rhombohedral TiSiC2 (space group R3m, rhombohedral), under 3 GPa pressure by r²SCAN-L -> volume 11.5 A^3/atom
In3Al2P4Sb (space group Imm2), -1.6% uniaxial strain along [100] by GGA-PBEsol (remark: without LO-TO splitting) -> highest Γ-point phonon frequency 408 cm⁻¹
Ga5AlPBi5 (space group P3m1) by GGA-PBEsol -> calculated electronic band gap 0.00 eV
orthorhombic Cd2Mg2STe2Se (space group Amm2, orthorhombic) by HSE06 hybrid DFT -> enthalpy of formation -0.94 eV per atom
InPO4 (space group I41/amd) by N12 -> reciprocal of the direction-averaged inverse hole effective mass 3.849 mₑ
rhombohedral VRh3 (space group R-3m, rhombohedral) by r2SCAN meta-GGA -> density of electronic states g(E) within roughly 0.4 eV on either side of the Fermi level 0.681 states/eV per atom
Ti2AuAgAl2 (space group P-6m2) by PET-OMAD-S (machine-learned potential) -> lowest optical-branch frequency at the BZ center (negative for an imaginary mode) 66.44 cm⁻¹
tetragonal W2Ru (space group P4/mmm, tetragonal) by HSE12 -> density of electronic states g(E) within roughly 0.2 eV on either side of the Fermi level 0.708 states/eV per atom
monoclinic BaSnS2 (space group Pm, monoclinic) by GGA-PBEsol -> calculated direct gap E_g,dir 0.723 eV [measured: BaSnS2 (monoclinic, P21/c): band gap 2.4 eV]
monoclinic Zn3AsBr2Cl (space group Pm, monoclinic) by GGA-PBEsol -> volume 26.7 A^3/atom
tetragonal LaScPt2Zn (space group I-4m2, tetragonal), (001) biaxial strain, ε = +3% by r2SCAN meta-GGA -> lowest optical-branch frequency at the BZ center (negative for an imaginary mode) 66.13 cm⁻¹
monoclinic GaAl3P3Sb (space group Cm, monoclinic), under 1 GPa pressure by DFT-LDA -> volume 21.6 A^3/atom